First-principles data

With PET-OMat-S (machine-learned potential), we obtain for Zr₂IrSi₂ (No. 71) (remark: without LO-TO splitting) a highest phonon wavenumber at q = 0 (without LO–TO splitting) of 443 cm^-1.
With r2SCAN meta-GGA, we obtain for Cd₄Hf₃SnO₁₂ (No. 2) (under uniaxial strain of -3% in the [001] direction) a maximum distance from O to its first-shell neighbors of 2.434 Å and a mean lateral strain ε_lat of 0.780 %.
Calculations on In4Ga2N3As3 (P-4m2) with r2SCAN meta-GGA yield a formation energy of -0.08 eV per atom.
Calculations on Mo₄GaGeC₂ (No. 187) with r2SCAN meta-GGA yield a volume per atom of 13.3 Å³ per atom.
With rev-vdW-DF2, we obtain for MgGeO2 (I4mm) a hole conductivity effective mass (directional harmonic mean) of 1.023 m_0.
As measured, N2 (hexagonal, P63/mmc) at ambient pressure has a density of 0.987 g/cm³ (40 K, X-ray). As measured, N2 (β, hexagonal close-packed, P63/mmc) at ambient pressure has a = 4.042, c = 6.601 Å. Calculations on N (No. 194) (at 1.5 GPa) with HSE06+D3 yield a lattice parameter a of 3.406 Å, a cell length c of 7.038 Å, a theoretical density of 1.316 g cm⁻³, a mean nearest-neighbour distance of 1.102 Å, a distance from nitrogen to the closest atom in its first coordination shell of 1.102 Å and a maximum distance from N to its first-shell neighbors of 1.102 Å.
Measurements on Mn3Ge (hexagonal DO19, P63/mmc) at ambient pressure find a = 5.36, c = 4.32 Å. With DFT (PBEsol), we obtain for Mn₃Ge (No. 194) (at 12 GPa) a lattice parameter a of 4.999 Å, a cell length c of 4.040 Å, a theoretical density of 9.018 g cm⁻³, a mean nearest-neighbour distance of 2.443 Å, a distance from germanium to the closest atom in its first coordination shell of 2.500 Å and a maximum distance from Ge to its first-shell neighbors of 2.508 Å.
Calculations on Pd₄CuAgSn₂ (No. 129) (at 16 GPa) with r2SCAN meta-GGA yield a calculated E_gap of 0.00 eV.
With SevenNet-0 (machine-learned potential), we obtain for W₆CoPtNi₄ (No. 38) (-4.5% biaxial (100) strain at constant perpendicular cell length) a strain energy per atom of 120.9 meV per atom and a half-trace of the in-plane stress tensor (compression negative) of -34.34 GPa.
With r2SCAN meta-GGA, we obtain for ZnHfNbC (No. 10) an average nearest-neighbor distance at the 12-coordinate Zn site of 3.033 Å.
With rVV10, we obtain for FeI₃ (No. 148) (remark: doubtful) a formation energy of -0.46 eV per atom.
Calculations on Na₃InCl₆ (No. 146) (at 3 GPa) with DFT-LDA yield a volume per atom of 21.5 Å³ per atom.
With DFT (PBEsol), we obtain for NaCdF₃ (No. 161) a calculated E_gap of 3.35 eV.
With HSE06 hybrid DFT, we obtain for ZnAl4As4S (R3m) a calculated Eg (direct) of 2.284 eV, a G_VRH of 42.06 GPa, a Hill Young's modulus EH of 106.1 GPa, a stiffness matrix element C11 of 137.9 GPa, a stiffness matrix element C12 of 45.86 GPa and a stiffness matrix element C13 of 37.70 GPa.
With DFT (PBEsol), we obtain for ordered Ta₀.₇₅Nb₀.₂₅FeCoGa (No. 215) (+1.5% biaxial strain parallel to (111)) a volume per atom of 12.8 Å³ per atom.
With B3PW91, we obtain for BSb (P42/mnm) a calculated Eg (direct) of 1.813 eV.
Calculations on MgLa₂SnO₆ (No. 148) with r2SCAN0 yield a calculated Eg (direct) of 7.332 eV.
Calculations on Ba2SrRuS6 (R-3) with r2SCAN meta-GGA yield a DOS within ~0.2 eV of EF of 0.567 states/eV per atom, a spin polarization around the Fermi energy of -61.80 % and a highest spin moment of any atom of 1.729 μ_B.
With DFT (PBEsol), we obtain for UNi₅Si₃ (No. 123) (remark: doubtful) a DOS within ~0.2 eV of EF of 1.359 states/eV per atom and a highest spin moment of any atom of 1.785 μ_B.
With mBEEF, we obtain for ordered Ga₀.₈₇₅Al₀.₁₂₅Te₀.₂₅Se₀.₇₅ (No. 156) a hole conductivity effective mass (directional harmonic mean) of 0.328 m_0.
With DFT (PBEsol), we obtain for Au₃TaTe₄ (No. 111) a volume per atom of 27.1 Å³ per atom.
With DFT (PBEsol), we obtain for IrNi4CuAl4 (Cm) (+1.5% biaxial strain in the (100) plane) a DOS within ~0.2 eV of EF of 0.489 states/eV per atom, a strain energy per atom of 4.955 meV per atom and a half-trace of the in-plane stress tensor (compression negative) of 3.977 GPa.
With PET-OMat-S (machine-learned potential), we obtain for TiNi₂Ga (No. 123) (with the lattice vectors of TiNi₂Al) (remark: without LO-TO splitting) a highest phonon wavenumber at q = 0 (without LO–TO splitting) of 258 cm^-1.
Calculations on V₃Pt (No. 221) with RPA@PBEsol (remark: doubtful: it includes the strain energy of another functional's geometry) yield a formation energy of -0.28 eV per atom.